Relaxed structures from a DFT study of Ni on In's site at the P core of the perfect 60° dislocation in InP (F-43m)

They can include metastable forms and reference structures, such as a clean host or a free molecule. Learned potentials proposed many of the starting structures, and made any amorphous part.

The defect in the dipole's cell (In287NiP288, charge -1, net moment 2 μB), relaxed in r2SCAN:
576
Lattice="19.6787 -20.5315 -0.9592 23.5939 20.5315 0.4259 0 0 16.707" pbc="T T T"
P 23.932 -3.85 -0.06
In 19.044 -2.967 -0.065
In 26.343 -2.996 -0.055
P 16.701 -3.866 0.047
P 21.711 -7.257 0.125
P 29.093 -7.205 0.138
In 24.118 -6.412 0.092
P 31.574 -3.575 0.093
P 21.515 -17.534 0.21
In 23.98 -16.665 0.202
P 24.142 -14.094 0.222
In 26.597 -13.27 0.226
P 26.647 -10.678 0.191
In 21.781 -9.818 0.2
In 29.09 -9.828 0.216
In 16.904 -6.404 0.21
In 31.517 -6.237 0.193
P 11.415 -0.637 0.224
In 16.81 -16.68 0.271
P 16.952 -14.125 0.338
In 19.349 -13.239 0.263
P 19.379 -10.682 0.261
In 14.625 -9.842 0.398
P 14.551 -7.313 0.409
In 12.06 -3.078 0.443
In 34.199 -2.897 0.41
P 12.246 -10.708 0.536
In 9.825 -6.607 0.642
P 42.136 -0.468 0.584
In 37.47 0.436 0.617
P 34.998 -0.418 0.697
P 7.411 -7.329 0.767
P 9.8 -4.122 0.801
P 38.003 2.957 0.771
In 5.36 -2.914 0.933
In 33.45 4.067 0.943
In 35.861 7.308 0.891
P 33.444 6.573 1.003
P 6.072 -0.441 1.137
In 1.319 0.466 1.105
P 31.092 3.185 1.071
In 31.018 10.689 1.108
In 8.623 0.484 1.159
P 9.362 2.956 1.167
In 28.66 7.355 1.177
P 28.62 9.878 1.208
Ni 11.768 3.607 1.316
P 11.798 6.016 1.259
P 26.313 6.422 1.304
In 14.132 7.139 1.323
P 14.2 9.782 1.258
P 21.487 9.812 1.342
In 16.628 10.649 1.325
In 23.883 10.693 1.308
P 16.719 13.241 1.328
P 23.952 13.25 1.346
In 26.346 14.157 1.298
P 16.857 2.963 1.447
In 26.446 3.877 1.357
P 19.117 6.389 1.382
In 21.516 7.249 1.37
In 19.164 14.085 1.367
P 19.396 16.65 1.436
P 26.547 16.704 1.395
In 21.856 17.544 1.439
P 14.91 -0.538 1.47
P 24.107 2.958 1.469
In 19.256 3.822 1.474
In 17.251 0.418 1.631
P 22.159 -0.464 1.724
P 29.321 -0.423 1.714
In 24.522 0.424 1.711
P 20.278 -3.848 2.043
In 22.66 -2.99 2.003
In 31.42 0.859 2.025
P 27.68 -3.812 2.07
In 15.49 -2.981 2.119
In 30.118 -2.901 2.119
P 25.375 -7.249 2.192
In 20.487 -6.399 2.207
In 27.8 -6.394 2.208
In 20.359 -16.66 2.304
P 20.526 -14.1 2.345
In 22.948 -13.237 2.31
P 30.287 -10.772 2.305
P 22.993 -10.669 2.29
In 25.419 -9.826 2.271
P 18.107 -7.27 2.296
P 32.728 -7.177 2.303
P 17.936 -17.57 2.35
In 15.809 -13.232 2.437
In 18.191 -9.817 2.354
P 15.809 -10.694 2.475
In 13.362 -6.468 2.511
In 35.198 -6.399 2.452
P 13.216 -3.951 2.516
P 35.388 -3.816 2.505
In 11.052 -9.901 2.641
In 37.905 -2.996 2.568
P 11.015 -7.395 2.713
P 38.561 -0.488 2.698
In 41.016 0.432 2.679
In 34.046 0.68 2.826
In 6.288 -6.431 2.873
In 8.776 -3.148 2.911
In 36.951 3.922 2.873
P 6.376 -3.899 2.999
P 34.558 3.162 3.009
P 37.015 6.449 2.964
In 32.261 7.379 3.108
P 2.449 -0.428 3.188
In 4.928 0.464 3.208
P 13.083 2.941 3.19
P 5.497 2.99 3.239
In 8.035 3.779 3.21
In 29.916 4.05 3.172
P 32.221 9.89 3.18
P 9.529 -0.709 3.267
P 8.116 6.37 3.273
P 29.87 6.558 3.251
In 10.609 7.109 3.271
In 13.002 10.721 3.322
In 27.446 10.73 3.31
In 13.515 0.371 3.374
P 15.454 6.359 3.422
In 25.113 7.281 3.397
P 17.861 9.805 3.418
P 25.07 9.831 3.389
In 20.278 10.662 3.43
P 27.484 13.267 3.373
In 22.778 14.112 3.442
P 27.647 3.01 3.452
In 15.509 3.763 3.493
In 22.893 3.838 3.546
P 22.737 6.394 3.461
In 17.865 7.225 3.46
P 20.362 13.23 3.452
P 23.007 16.669 3.519
In 25.43 17.592 3.492
P 20.516 2.967 3.581
P 18.537 -0.455 3.763
P 25.76 -0.475 3.834
In 20.908 0.424 3.776
In 28.076 0.496 3.764
P 23.932 -3.85 4.117
In 19.047 -2.968 4.111
In 26.343 -2.996 4.122
P 16.705 -3.872 4.22
P 21.712 -7.257 4.302
P 29.094 -7.212 4.311
In 24.119 -6.412 4.269
P 31.573 -3.576 4.269
P 21.524 -17.533 4.384
In 16.81 -16.68 4.448
In 23.993 -16.664 4.367
P 24.146 -14.094 4.397
In 26.6 -13.271 4.393
In 19.349 -13.239 4.439
P 19.38 -10.682 4.438
P 26.647 -10.68 4.366
In 21.782 -9.818 4.377
In 29.091 -9.837 4.379
In 16.906 -6.409 4.386
In 31.516 -6.238 4.367
P 11.428 -0.603 4.399
P 16.952 -14.125 4.515
In 14.625 -9.841 4.575
P 14.551 -7.313 4.585
In 12.068 -3.053 4.623
In 34.199 -2.898 4.586
P 12.246 -10.708 4.713
In 9.829 -6.594 4.816
P 42.139 -0.466 4.76
In 37.47 0.436 4.794
P 7.415 -7.323 4.943
P 34.997 -0.418 4.873
P 38.003 2.957 4.948
P 9.808 -4.106 4.971
In 5.358 -2.925 5.105
In 33.45 4.067 5.12
In 35.861 7.308 5.068
P 31.091 3.185 5.248
P 33.444 6.573 5.18
P 6.041 -0.443 5.312
In 8.58 0.402 5.328
In 1.323 0.467 5.278
P 9.223 2.909 5.346
In 31.02 10.694 5.284
In 11.826 3.597 5.359
P 11.78 6.247 5.425
In 28.661 7.357 5.353
P 14.209 9.819 5.432
P 28.623 9.88 5.385
In 26.446 3.878 5.535
P 26.314 6.423 5.481
In 14.189 7.196 5.488
In 21.515 7.247 5.546
P 21.486 9.81 5.518
In 16.641 10.665 5.5
In 23.882 10.692 5.484
P 23.951 13.249 5.522
P 16.724 13.253 5.504
In 19.17 14.09 5.544
In 26.345 14.155 5.474
P 14.902 -0.542 5.615
P 16.849 2.953 5.613
P 24.108 2.957 5.647
In 19.251 3.819 5.647
P 19.115 6.386 5.558
P 19.399 16.654 5.612
P 26.544 16.702 5.57
In 21.858 17.546 5.615
In 17.244 0.405 5.807
P 22.16 -0.465 5.9
P 29.321 -0.423 5.891
In 24.523 0.423 5.888
P 20.278 -3.848 6.22
P 27.68 -3.814 6.246
In 22.66 -2.991 6.18
In 31.42 0.86 6.203
In 15.494 -2.98 6.285
In 30.119 -2.901 6.295
In 25.42 -9.827 6.447
P 25.376 -7.25 6.369
In 20.488 -6.399 6.384
In 27.802 -6.396 6.382
P 17.94 -17.57 6.526
In 20.364 -16.659 6.478
P 20.528 -14.1 6.522
In 22.95 -13.237 6.485
P 22.995 -10.669 6.466
P 30.281 -10.736 6.494
In 18.191 -9.818 6.531
P 18.108 -7.271 6.474
P 32.73 -7.168 6.481
In 15.809 -13.232 6.614
In 35.2 -6.394 6.629
P 15.809 -10.694 6.651
In 13.362 -6.466 6.686
P 13.217 -3.947 6.692
P 35.389 -3.813 6.682
In 37.907 -2.994 6.745
In 11.051 -9.898 6.816
P 11.014 -7.392 6.886
P 38.563 -0.487 6.875
In 41.018 0.433 6.854
In 6.286 -6.435 7.05
In 34.046 0.68 7.004
In 36.951 3.923 7.049
In 8.774 -3.164 7.09
P 37.015 6.449 7.141
P 6.372 -3.903 7.175
P 34.558 3.162 7.186
In 29.915 4.051 7.349
In 32.261 7.379 7.284
P 9.525 -0.724 7.449
P 2.445 -0.427 7.366
In 4.92 0.465 7.395
P 5.488 2.993 7.421
In 8.009 3.792 7.436
P 29.87 6.559 7.428
P 32.221 9.891 7.356
P 13.131 2.844 7.537
P 8.11 6.378 7.455
In 10.58 7.169 7.5
In 13.006 10.734 7.505
In 27.445 10.729 7.486
P 27.482 13.265 7.55
In 13.558 0.266 7.594
P 27.646 3.009 7.629
P 15.451 6.365 7.601
P 22.735 6.394 7.637
In 17.87 7.227 7.637
In 25.112 7.28 7.573
P 17.861 9.806 7.595
P 25.069 9.83 7.566
In 20.279 10.662 7.607
P 20.362 13.23 7.629
In 22.778 14.112 7.619
In 15.547 3.773 7.672
In 22.89 3.837 7.722
P 23.007 16.669 7.696
In 25.43 17.592 7.669
P 20.511 2.966 7.757
P 18.536 -0.457 7.939
In 28.075 0.496 7.941
P 25.76 -0.477 8.012
In 20.907 0.423 7.952
P 23.932 -3.85 8.295
In 19.046 -2.971 8.289
In 26.344 -2.998 8.299
In 24.12 -6.412 8.446
P 16.703 -3.872 8.394
P 31.574 -3.573 8.447
P 26.647 -10.676 8.546
P 21.712 -7.256 8.479
P 29.093 -7.199 8.492
In 31.518 -6.233 8.547
P 21.521 -17.532 8.563
In 16.812 -16.679 8.623
In 23.986 -16.661 8.554
P 24.143 -14.092 8.576
In 26.594 -13.266 8.582
In 19.35 -13.238 8.616
P 19.38 -10.68 8.616
In 21.783 -9.818 8.554
In 29.085 -9.817 8.572
In 16.905 -6.409 8.562
P 11.42 -0.623 8.585
P 16.953 -14.125 8.69
In 14.624 -9.841 8.75
P 14.55 -7.313 8.76
In 12.059 -3.074 8.806
In 34.2 -2.896 8.763
P 12.245 -10.707 8.888
P 42.137 -0.466 8.937
In 9.826 -6.606 8.995
P 34.999 -0.417 9.05
In 37.472 0.437 8.97
P 7.411 -7.328 9.12
P 38.004 2.958 9.123
P 9.799 -4.12 9.153
In 35.86 7.309 9.244
In 5.356 -2.928 9.283
In 33.45 4.067 9.296
P 31.092 3.184 9.424
P 33.443 6.573 9.356
P 6.037 -0.445 9.492
In 8.575 0.389 9.51
In 1.32 0.467 9.458
P 9.217 2.901 9.544
In 28.66 7.355 9.53
In 31.018 10.689 9.461
In 11.805 3.595 9.636
P 11.777 6.245 9.611
P 14.209 9.82 9.611
P 28.62 9.878 9.562
In 26.443 3.876 9.712
P 19.114 6.387 9.736
P 26.313 6.422 9.658
In 14.19 7.199 9.675
In 21.516 7.247 9.723
P 21.486 9.81 9.695
In 16.643 10.666 9.678
In 23.882 10.691 9.661
P 23.95 13.248 9.699
P 16.724 13.253 9.681
In 19.17 14.09 9.721
In 26.344 14.154 9.651
P 26.542 16.702 9.747
P 14.913 -0.549 9.827
P 16.848 2.956 9.802
P 24.104 2.957 9.824
In 19.254 3.82 9.828
P 19.399 16.654 9.789
In 21.859 17.546 9.792
In 17.255 0.406 9.985
P 22.157 -0.464 10.078
P 29.322 -0.423 10.068
In 24.521 0.423 10.064
P 20.276 -3.847 10.399
P 27.68 -3.813 10.425
In 22.659 -2.99 10.358
In 31.421 0.859 10.379
P 25.376 -7.249 10.547
In 15.496 -2.994 10.467
In 30.119 -2.901 10.474
P 22.995 -10.668 10.644
In 25.42 -9.826 10.629
In 20.486 -6.398 10.562
In 27.802 -6.395 10.568
P 17.937 -17.57 10.702
In 20.36 -16.659 10.657
P 20.527 -14.1 10.699
In 22.949 -13.236 10.667
P 30.281 -10.737 10.674
In 18.19 -9.814 10.709
P 18.105 -7.266 10.654
P 32.73 -7.168 10.659
In 15.809 -13.232 10.789
P 15.809 -10.694 10.826
In 35.2 -6.394 10.808
In 13.36 -6.473 10.863
P 13.217 -3.955 10.873
P 35.389 -3.813 10.859
In 37.907 -2.994 10.922
In 11.051 -9.902 10.994
In 41.017 0.432 11.032
P 11.013 -7.396 11.066
P 38.562 -0.486 11.052
In 6.285 -6.437 11.227
In 34.047 0.68 11.179
In 36.952 3.923 11.225
In 8.77 -3.168 11.271
P 37.015 6.45 11.316
P 6.368 -3.905 11.354
P 34.558 3.162 11.362
P 2.445 -0.427 11.543
In 29.916 4.049 11.525
In 32.261 7.378 11.461
P 32.22 9.889 11.533
P 9.517 -0.729 11.631
In 4.921 0.464 11.58
P 5.485 2.993 11.603
In 8.006 3.789 11.642
P 8.11 6.377 11.637
P 29.87 6.557 11.604
In 10.58 7.167 11.698
In 25.112 7.279 11.75
P 25.068 9.829 11.743
In 13.006 10.733 11.688
In 27.444 10.728 11.663
P 27.48 13.264 11.727
In 13.564 0.272 11.803
P 13.128 2.846 11.786
P 27.646 3.009 11.804
P 15.45 6.366 11.783
P 22.735 6.393 11.814
In 17.869 7.228 11.816
P 17.861 9.807 11.773
In 20.279 10.663 11.785
P 20.362 13.23 11.806
In 22.778 14.112 11.796
In 25.43 17.592 11.848
P 20.506 2.968 11.941
In 15.546 3.776 11.867
In 22.886 3.837 11.9
P 23.007 16.669 11.873
P 18.533 -0.452 12.122
In 20.906 0.425 12.132
In 28.075 0.496 12.117
P 25.759 -0.476 12.188
P 23.932 -3.85 12.471
In 19.044 -2.968 12.467
In 26.343 -2.996 12.476
In 24.118 -6.412 12.623
P 16.698 -3.86 12.585
P 31.574 -3.577 12.625
P 21.517 -17.533 12.739
In 23.982 -16.662 12.736
P 26.647 -10.679 12.725
In 21.781 -9.817 12.731
P 21.711 -7.256 12.656
P 29.094 -7.211 12.674
In 16.902 -6.4 12.743
In 31.517 -6.239 12.727
In 16.81 -16.679 12.8
P 24.144 -14.093 12.754
In 26.599 -13.27 12.769
In 19.348 -13.238 12.793
P 19.379 -10.681 12.792
In 29.091 -9.836 12.764
P 11.415 -0.628 12.76
P 16.952 -14.125 12.867
In 14.626 -9.844 12.927
P 14.551 -7.316 12.937
In 34.199 -2.898 12.941
In 12.054 -3.077 12.983
P 12.246 -10.709 13.065
P 42.137 -0.466 13.114
In 37.47 0.436 13.148
In 9.825 -6.606 13.174
P 34.996 -0.418 13.227
P 7.41 -7.329 13.298
P 9.794 -4.12 13.335
P 38.002 2.957 13.301
In 35.861 7.308 13.421
In 5.356 -2.926 13.463
In 33.451 4.066 13.473
P 33.444 6.572 13.533
In 1.321 0.466 13.637
P 31.092 3.185 13.601
In 31.018 10.689 13.638
P 6.041 -0.446 13.672
In 8.583 0.396 13.696
P 9.22 2.904 13.74
In 28.66 7.354 13.707
P 28.62 9.877 13.739
P 11.778 6.241 13.799
P 26.313 6.422 13.834
P 14.208 9.819 13.79
In 23.882 10.692 13.838
In 26.344 14.154 13.829
In 11.822 3.59 13.92
In 26.446 3.877 13.887
P 19.113 6.389 13.914
In 14.186 7.197 13.862
In 21.515 7.247 13.9
P 21.485 9.811 13.873
In 16.64 10.665 13.857
P 23.95 13.248 13.877
P 16.724 13.253 13.858
In 19.169 14.09 13.898
P 26.542 16.702 13.925
P 14.893 -0.512 14.041
P 16.833 2.964 14
P 24.107 2.957 13.999
In 19.242 3.823 14.012
P 19.399 16.654 13.966
In 21.858 17.546 13.969
P 29.321 -0.423 14.244
In 17.247 0.417 14.166
In 24.522 0.423 14.241
P 22.159 -0.464 14.254
In 22.659 -2.99 14.534
P 20.277 -3.848 14.575
P 27.68 -3.812 14.601
In 30.119 -2.901 14.65
In 31.42 0.859 14.555
P 25.375 -7.249 14.723
In 20.487 -6.398 14.738
In 27.8 -6.394 14.741
In 15.484 -2.966 14.655
In 20.359 -16.66 14.834
In 22.947 -13.237 14.843
P 22.993 -10.669 14.82
In 25.419 -9.826 14.805
P 18.106 -7.268 14.829
P 32.728 -7.178 14.838
P 17.936 -17.57 14.88
P 20.525 -14.1 14.875
P 30.286 -10.776 14.862
In 18.19 -9.815 14.885
In 15.809 -13.232 14.967
P 15.808 -10.694 15.005
In 13.363 -6.475 15.039
In 35.197 -6.399 14.986
P 13.219 -3.959 15.044
P 35.388 -3.817 15.036
In 37.905 -2.996 15.099
In 11.051 -9.903 15.171
P 11.015 -7.397 15.243
P 38.561 -0.488 15.229
In 41.016 0.432 15.209
In 6.284 -6.436 15.405
In 34.046 0.68 15.358
In 36.951 3.922 15.403
P 6.366 -3.905 15.533
In 8.765 -3.161 15.455
P 34.558 3.162 15.54
P 37.015 6.449 15.494
In 32.261 7.377 15.638
P 2.447 -0.429 15.721
In 29.916 4.05 15.702
P 32.221 9.888 15.71
P 9.512 -0.723 15.821
In 4.925 0.463 15.763
P 5.479 2.99 15.779
P 8.114 6.367 15.815
P 29.87 6.558 15.781
In 27.445 10.728 15.84
In 8.008 3.775 15.852
In 10.607 7.103 15.927
In 25.113 7.28 15.927
P 17.861 9.806 15.95
P 25.068 9.83 15.919
In 13 10.72 15.871
P 27.48 13.264 15.904
In 13.535 0.378 16.005
P 27.646 3.009 15.981
P 15.452 6.364 15.961
P 22.736 6.394 15.991
In 17.864 7.227 15.994
In 20.278 10.663 15.963
P 20.362 13.23 15.983
In 22.778 14.112 15.974
In 25.43 17.592 16.026
P 20.515 2.967 16.111
In 15.483 3.77 16.058
In 22.892 3.839 16.074
P 23.007 16.669 16.05
P 13.037 2.941 16.154
P 18.536 -0.453 16.294
In 20.908 0.424 16.307
In 28.075 0.496 16.294
P 25.759 -0.475 16.364
